Calculated properties

harmonic transition-state theory on RPBE//rev-vdW-DF2 predicts that *RuH2(PF3)2 → *RuH(PF3)2 + *H over Ru(0001) (remark: a ligand is bound by another atom than usual) has a log10 of the forward rate constant in s⁻¹ (200 °C) of 12.2, a log10 of the forward rate constant in s⁻¹ (300 °C) of 12.4 and a log10 of the forward rate constant in s⁻¹ (400 °C) of 12.5. harmonic transition-state theory on RPBE//rev-vdW-DF2 gives C2H2(ads) → 2 CH(ads) on Mo(111) (remark: the saddle has no imaginary mode on a rigid slab) a log10 of the forward rate constant in s⁻¹ (200 °C) of 4.6, a log10 of the forward rate constant in s⁻¹ (300 °C) of 6.2, a log10 of the forward rate constant in s⁻¹ (400 °C) of 7.3, a log10 of the backward rate constant in s⁻¹ (300 °C, per site at unit coverages) of 6.1 and a log10 of the reaction probability per collision from the gas (300 °C) of 0.0.